[r²SCAN] BaMgAgGe2 (space group I-4m2): density of states within about 0.2 eV of the Fermi energy = 0.256 states/eV per atom, unscreened plasma energy averaged over polarisation directions = 4.003 eV, intraband plasma energy for polarisation parallel to the basal plane = 4.147 eV, unscreened plasma frequency along c = 3.697 eV, bulk resistivity × MFP, directional mean = 23.08 10⁻¹⁶ Ω m², product of resistivity and electron mean free path in the ab plane = 22.32 10⁻¹⁶ Ω m²
[r2SCAN+D3(BJ)] In₃AuO₆ (space group P-1): harmonic mean of the directional hole effective masses = 1.212 m0
[BEEF-vdW] CuSn₂Sb (space group R3m), lattice parameters set to AuSn₂Sb values: density of states within about 0.2 eV of the Fermi energy = 0.558 states/eV per atom, avg. Fermi velocity vF = 6.442 10⁵ m/s
[r²SCAN] SrPdAgGe₂ (space group F222): density of states within about 0.4 eV of the Fermi energy = 0.424 states/eV per atom